Computed values

In2Ga4As3NSb2 (P1)
functional: r²SCAN
energy of mixing from InGa2As2Sb and InGa2N2Sb in the Cm structure: 12.65 meV/atom